At the r²SCAN+rVV10 level, a C atom (bonded to H, O and 2 C) of intact adsorbed AlMe2(OiPr) on (101)-oriented α-cristobalite SiO2 with 4.9 × 10¹⁴ surface F atoms/cm² (adsorbed at a surface density of 0.61 × 10¹⁴ per cm²) shows a bond length C-H of 1.09 Å, a bond length C-O of 1.49 Å, a bond length C-C of 1.51 Å and a height above the adsorbate-free surface's top heavy atom of 1.5 Å.